compound & space group & method & result & experiment \\
\hline
MoReS2Se2 & P3m1 & PBE+D3(BJ) & calculated density 7.675 g/cm3; mean nearest-neighbour distance 2.438 angstrom; lattice parameter a 3.185 angstrom; c 12.42 angstrom; Mo-site bond length averaged over the 6 nearest neighbours 2.461 angstrom & - \\
Pb$_2$SSe & Fd$\bar{3}$m & PBE & calculated density 7.646 g/cm3; mean nearest-neighbour distance 3.037 angstrom; lattice parameter a 12.22 angstrom & - \\
InCu$_2$YO$_4$ & P$\bar{3}$m1 & PBEsol & calculated density 5.681 g/cm3; mean nearest-neighbour distance 1.916 angstrom; lattice parameter a 3.420 angstrom; c 11.39 angstrom; Y-site bond length averaged over the 6 nearest neighbours 2.242 angstrom & - \\
VO$_2$ (vanadium(IV) oxide) & I4$_1$/amd & PBE & calculated density 4.163 g/cm3; mean nearest-neighbour distance 1.925 angstrom; lattice parameter a 3.770 angstrom; c 9.311 angstrom; V-site bond length averaged over the 6 nearest neighbours 1.929 angstrom & VO2 (P21/c): density = 4.65 g/cm³ \\